We ran rev-vdW-DF2 on a 4-atom Pt cluster on β-Si3N4(10-10) with 4.5 NH2 and 4.5 NH per nm² (lowest form found, unreacted with the surface) (remark: the same calculation in r2SCAN+rVV10 missed its lab check; an atom lies within the surface; may include a change of the surface itself; rests on an intact structure that is metastable against reacting with the surface) and found that its adatom detachment energy (one atom, final state an isolated adatom) is 1.60 eV.
We ran RPBE on Zn_4 on TiN(111):NH, with NH in all sites of the next N layer (lowest form found, unreacted with the surface) (remark: the same calculation in r2SCAN+rVV10 missed its lab check; includes a change of depth between the clusters; a cluster changed between flat and heaped in this method; an idealized termination) and found that its adatom detachment energy (one atom, final state an isolated adatom) is 0.36 eV.
When a 6-atom Al cluster on monolayer MoTe2 (lowest form found, unreacted with the surface) is calculated with PBEsol (remark: the same calculation in r2SCAN+rVV10 missed its lab check; the program warned about an electronic state), the adatom detachment energy (one atom, final state an isolated adatom) is 1.98 eV.
We ran rev-vdW-DF2 on a 6-atom Zn cluster on α-cristobalite SiO2(101) with 4.9 single silanols per nm² (lowest form found, unreacted with the surface) (remark: the same calculation in r2SCAN+rVV10 missed its lab check; a larger cell may hold a lower, longer shape) and found that its adatom detachment energy (one atom, final state an isolated adatom) is 0.23 eV.
When a supported Au_5 cluster on bare RuAl(110) (lowest form found, unreacted with the surface) is calculated with PBEsol (remark: the same calculation in r2SCAN+rVV10 missed its lab check; a larger cell may hold a lower, longer shape), the adatom detachment energy (one atom, final state an isolated adatom) is 0.29 eV.